First-principles data

crystal	symmetry	case	functional	remark	result
fcc Cu(111)/hcp Ru(0001) (7 atomic layers)/fcc Cu(111) stack	-	written from the bottom layer up, lattice-matched with 13:12:13 surface cells, strains up to 1.8%, close-packed rows misoriented by 16° at the lower interface and 16° at the upper, upper lead in the same crystal orientation as the lower	PBEsol + Landauer transport	the same calculation in r2SCAN missed its lab check on sharp joins of pure metals; an idealized interface	specific resistance 1.86 fΩ m²; mean electron reflection probability 67.4 %; Landauer conductance per area 0.3621 ×10¹⁵ S/m²
reaction H2* → 2 H* on Ir(111) precovered with 2.5 (MeCp) per nm²	-	simulation cell of 1.61 nm² in the surface plane	harmonic transition-state theory on RPBE//rev-vdW-DF2	the saddle is mainly another motion than the bond's breaking	log10 of the forward rate constant in s⁻¹ (200 °C) 4.3; log10 of the forward rate constant in s⁻¹ (300 °C) 5.4; log10 of the forward rate constant in s⁻¹ (400 °C) 6.2; log10 of the backward rate constant in s⁻¹ (300 °C, per site at unit coverages) 4.7; log10 of the reaction probability per collision from the gas (300 °C, if the layer doesn't block it) -7.3
one scandium atom on an unsupported 1H-WSe2 monolayer with a pair of selenium vacancies stacked directly above one another in the two faces	-	-	HSE06+rVV10 on r2SCAN+rVV10 geometries	not checked against measurements	barrier to pass through the sheet from where it lands 2.43 eV
barium-doped tetragonal Hf0.5Zr0.5O2 (space group P42/nmc) with Ba on 3.12% of its cation sites and compensating vacancies on 1.56% of its O sites	-	lattice-matched to the polar phase's (111) plane under 0% biaxial strain, own minimum-energy orientation, cation disorder from a single Zr16Hf15BaO63 SQS	LDA	the same calculation in r2SCAN+rVV10 missed its lab check; the tetragonal cell is distorted, and is tetragonal only on average	mean static permittivity (at fixed strain) 32.4; static permittivity normal to the film (at fixed strain, with its fourfold axis at about 55° to the film's normal) 30.9; lowest principal static permittivity (at fixed strain) 26.7; middle principal static permittivity (at fixed strain) 32.6; highest principal static permittivity (at fixed strain) 37.8
hexagonal GaN	-	Cr substitutional on Ga (Cr(Ga)), charge +1, spin 1, about C3v symmetry, nucleus: Ga with 4 N at 1.94 to 1.99 Å, 3.2 Å from the atom with the most spin, mean of 3 alike	PBEsol on HSE06 geometries	the isotropic part lacks core polarization	isotropic ⁶⁹Ga hyperfine coupling a 27.7 MHz; axial ⁶⁹Ga hyperfine coupling b (A∥ = a + 2b) 1.74 MHz
pristine W(110)	-	methoxo(methyl)bis(methylcyclopentadienyl)hafnium adsorbed on a full inhibitor layer of butylphosphonic acid (bound by BuPO3H2 → PC4H10O3* + ½ H2; 5.4 per nm²), less one molecule per cell,, lateral cell area: 1.48 nm²	optB88-vdW//r2SCAN+rVV10	not checked against measurements; the reference layer relaxed to a lower form	molecular adsorption energy (negative if bound) -0.87 eV
bare Ru(0001) versus amorphous SiO2 with 4.1 F per nm²	-	initial uptake of tricarbonyl(trimethylenemethane)ruthenium after the inhibitor aniline (100 Pa; a full layer wherever it stays), P_prec = 10 Pa	transition-state theory on optB88-vdW//r2SCAN+rVV10 (no better than guessing on published processes)	r2SCAN+rVV10 missed its lab check on sticking probabilities; first steps on ideal surfaces, not a film's selectivity; one patch of a glass that a learned potential made; the slab has a lower form; this approach missed its lab check on selectivity; uptake on Ru(0001) may be too high; uptake on fluorinated SiO2 may be too low	log10 of the uptake rate on Ru(0001) over that on fluorinated SiO2 (150 °C) 19.2; log10 of the uptake rate on Ru(0001) over that on fluorinated SiO2 (250 °C) 16.2; log10 of the uptake rate on Ru(0001) over that on fluorinated SiO2 (350 °C) 14.2
the gas-phase dissociation CrI3 → CrI2 + I	-	-	B2GP-PLYP-D3(BJ)//ωB97X-D3(BJ)	not checked against measurements; includes a large, rough spin-orbit shift; spin-contaminated	bond dissociation energy at 0 K 1.78 eV
interstitial Al in low-density vitreous SiO2	-	ensemble mean over amorphous models, lowest-energy site in each	PBEsol on r2SCAN geometries	not checked against measurements; the glass is a bond-switching model	transition level above valence band (+1/0) 3.92 eV
gaseous TaF4(OiPr)⁺	-	doublet, cation of: tetrafluoro(isopropoxo)tantalum	ωB97X-D3(BJ)	-	highest Hirshfeld spin population on one F atom 0.01; Hirshfeld spin population on the isopropoxo ligand 0.96
HfMoGe	Pnma, No. 62	at the r2SCAN equilibrium geometry, lattice constants ordered b < a < c	PBEsol + Boltzmann transport with a constant mean free path	the same calculation in r2SCAN missed its lab check; a component's sign depends on the scattering that is assumed	ordinary weak-field Hall coefficient at 295 K (negative if electron-like) (field along a) -2.00 ×10⁻¹⁰ m³/C; ordinary weak-field Hall coefficient at 295 K (negative if electron-like) (field along b) -4.24 ×10⁻¹⁰ m³/C; ordinary weak-field Hall coefficient at 295 K (negative if electron-like) (field along c) -3.04 ×10⁻¹⁰ m³/C; ordinary weak-field Hall coefficient at 295 K (negative if electron-like) (averaged over directions) -3.09 ×10⁻¹⁰ m³/C
carbon-bridged OSG (SiCOH) with bridging CH2:O = 1:3 (model Si32C16O48H32)	-	one Xe atom, most favorable site in one cell, center to nearest glass atom 3.44 Å before insertion, shortest contact after insertion 3.44 Å for Xe–H	r2SCAN on r2SCAN+rVV10 geometries	not checked against measurements; the glass is a bond-switching model	solution energy (from the free gas, negative if bound) -0.12 eV
cyclo[C(C(CH2)(CH3))CHCHC(CH3)CHCH] adsorbed on Ru(10-15)	-	-	detailed balance with unit sticking on optB88-vdW//rev-vdW-DF2	the same calculation in rev-vdW-DF2 missed its lab check on binding energies	log10 of the desorption rate constant in s⁻¹ (200 °C) -20.9; log10 of the desorption rate constant in s⁻¹ (300 °C) -13.8; log10 of the desorption rate constant in s⁻¹ (400 °C) -8.8
bare (001)-oriented monoclinic WO3 surface	-	ordered monolayer of the thiol C12H23F3S (R-SH → RS* + H*, R = 12,12,12-trifluorododecyl, H* on a surface anion), grafting density 3.69 molecules/nm², 2 per simulation cell	rev-vdW-DF2	protons moved, so the layer isn't quite the equation's product	number of gauche bonds in the tails 0 per cell; mean number of bonds to the surface 1 per molecule; mean bond length from the molecule's S to the surface's W 2.85 Å
the aqueous cleavage of the Si-N bond of Si(NHSiH3)F2-NHSiH3 (a cluster model of silicon nitride) by OH⁻	-	3 further explicit waters, etchant at 1 mol/L, associative path	LC-ωPBE-D3(BJ)/SMD//B3LYP-D4	this method missed its lab check; in ωB97M-V/SMD it lies below a neighboring minimum, so is no barrier from that side	Gibbs energy of the third transition state relative to the separated reactants (Si-N breaks and H transfer, 25 °C) 3.6 kJ/mol
gaseous Ru(CO)4(PMe3)	-	name: tetracarbonyl(trimethylphosphine)ruthenium	ωB97X-D3(BJ)	-	zero-point energy 4.070 eV
formation of the B(OH)⁺/F⁻ ion pair in electron collisions with free BF(OH) molecules	-	-	PBE0-D3(BJ)//ωB97X-D3(BJ)	not checked against measurements	thermochemical threshold energy at 0 K 11.51 eV
the reaction HCl* → Cl* + H* on Si-terminated hexagonal MoSi2(10-11)	-	-	optB88-vdW//rev-vdW-DF2	not checked against measurements	reaction energy (each species adsorbed separately) -1.52 eV
a-InGaZnO (In:Ga:Zn = 3:1:1)	-	In atom (bonded to 5 O at 2.07 to 2.26 Å), defect-free, melt-quenched sample 2	r2SCAN with semicore states	such values missed their lab check, which had only other elements; a learned potential made the glass	quadrupole coupling C_Q of ¹¹⁵In -154 MHz
reaction 1/2 [CoCl2]2(g) + Si3H8(g) → CoSi2(s) + SiCl2(g) + 4 H2(g)	-	-	optB88-vdW//rev-vdW-DF2	this method missed its lab check, putting depositions too far uphill	electronic reaction energy -2.45 eV; reaction free energy with each gas at 1 bar (200 °C) -4.23 eV; reaction free energy with each gas at 1 bar (300 °C) -4.55 eV; reaction free energy with each gas at 1 bar (400 °C) -4.88 eV
zinc-blende GaP	F-43m	vacancy of P, charge 0, spin 1/2, about Cs symmetry, nucleus: Ga with 3 P at 2.38 to 2.48 Å, 3.64 Å from the atom with the most spin	DD-PBE0 on HSE06 geometries	this charge is never the stable one; the isotropic part lacks core polarization	isotropic ⁶⁹Ga hyperfine coupling a 793 MHz; axial ⁶⁹Ga hyperfine coupling b (A∥ = a + 2b) 22.8 MHz
aqueous equilibrium [Cd(H2O)7]²⁺ + C2H4O7P2⁴⁻ ⇌ [Cd(C2H4O7P2)(H2O)4]²⁻ + 3 H2O	-	ligand, in any protonation state: 1-hydroxyethane-1,1-diphosphonate	ωB97M-V/C-PCM//B3LYP-D4 with no outer waters	the same calculation in ωB97M-V/SMD missed its lab check	log10 of the binding constant at 25 °C 42.2
gas-phase dissociative ionization e⁻ + AcOnBu → nBu⁺ (rearranged) + OAc + 2 e⁻	-	parent molecule: butyl acetate	PBE0-D3(BJ)//ωB97X-D3(BJ)	-	thermochemical threshold energy at 0 K 10.62 eV
polar Pca2₁ ZrO2 containing Bi on 18.8% of cation sites together with compensating O-site vacancies on 4.69% of O sites	-	fully relaxed (zero stress), one Zr26Bi6O61 SQS realization, single ferroelectric domain, Voigt axes 1 ∥ long lattice vector and 3 ∥ P counted from fluorite	r2SCAN+rVV10	not checked against measurements; a more distorted form of the stress-free polar phase is lower	elastic constant C44 71 GPa; elastic constant C55 33 GPa; elastic constant C66 84 GPa
a free-standing (110) film of 6 cation layers cut from tetragonal (P42/nmc) ZrO2	-	indexed on a 3.6 × 3.6 × 5.2 Å cell, with 1 × (O added as a peroxide) on each face per 26 Å² cell	one-shot HSE06 on r2SCAN+rVV10 orbitals and geometries	not checked against measurements; it may have no barrier to the lower form; only metastable	surface energy (mean of both faces, relative to the crystal and free O2 at 0 K) 1.81 J/m2; energy relative to the bulk monoclinic (P21/c) phase and free O2 at 0 K 594.6 meV per cation; energy change from the bare film (per O added as a peroxide, taking up O2, negative if favorable) 0.041 eV; change in ionisation energy from the bare film (from the bulk band edge, mean of both faces) -0.01 eV
the gas-phase ligand exchange MoH2Cp2 + AlCl3 → MoHCp2Cl + AlHCl2	-	-	ωB97X-D3(BJ)	-	Mo-H distance (reacting bond in the first reactant) 1.67 Å; Mo-H Mayer bond order (reacting bond in the first reactant) 0.84; Hirshfeld charge on the Mo in the first reactant 0.35 e; Al-Cl distance (reacting bond in the second reactant) 2.07 Å; Al-Cl Mayer bond order (reacting bond in the second reactant) 1.27; Hirshfeld charge on the Al in the second reactant 0.54 e
amorphous In-Zn oxide (In:Zn = 1:2)	-	O atom (of a hydroxyl; neighbours In at 2.24 Å (which has 6 O), In at 2.26 Å (6 O), In at 2.28 Å (3 O); H at 1.005 Å; 1.0 Å from the defect) at interstitial H (charge -1; as a hydroxyl; nearest metals In at 2.6 Å, Zn at 2.7 Å, In at 2.8 Å, Zn at 2.8 Å and Zn at 2.9 Å)	LAK on r2SCAN geometries	such values missed their lab check; a learned potential made the glass; metals trap two of the electrons, and in HSE06 such forms are almost never as stable as charge +1; includes a lasting rearrangement of the glass	quadrupole coupling C_Q of ¹⁷O -4.35 MHz; field-gradient asymmetry η 0.26
gas-phase dissociative ionization e⁻ + WO2H(OiPr) → W(O)H(OiPr)⁺ + O + 2 e⁻	-	-	PBE0-D3(BJ)//ωB97X-D3(BJ)	not checked against measurements	thermochemical threshold energy at 0 K 14.84 eV
Ni2Al3	P-3m1	Al on Ni's site paired with one Ni vacancy	PBEsol	the same calculation in r2SCAN missed its lab check on diffusion in compounds	effective formation energy (stoichiometric crystal at 300 °C) 1.05 eV
thermal atomic layer deposition of NiSi2 from NiCl2 followed by SiH3Cl on the Si-terminated NiSi2(111) surface	-	doses: 10 Pa for 2 s then 100 Pa for 10 s, with 5 s purges	a mean-field microkinetic model on rev-vdW-DF2 (worse than guessing on published processes)	this model missed its lab check; growth from the precursor alone may be false; some by-products' volatility is assumed; saturation is unsure, as dense layers rebuild the surface; self-limited growth, off the film's composition; growth may be false, as a reactant would probably just condense	net Ni growth per cycle (100 °C) 0.16 atoms/nm²; net Si growth per cycle (100 °C) 0.082 atoms/nm²
formation of the ZrHF⁺/F⁻ ion pair in electron collisions with free ZrHF2 molecules	-	-	ωB97M-V//ωB97X-D3(BJ)	not checked against measurements	thermochemical threshold energy at 0 K 10.54 eV
the gas-phase reaction [AlCl2(NEtMe)]2 → 2 AlCl2(NEtMe)	-	-	a collision-limit estimate on CCSD(T)//PBE0-D3(BJ)	not checked against measurements	log10 of an upper bound on the high-pressure rate constant in s⁻¹ (200 °C) -8.9; log10 of an upper bound on the high-pressure rate constant in s⁻¹ (300 °C) -3.6; log10 of an upper bound on the high-pressure rate constant in s⁻¹ (400 °C) 0.1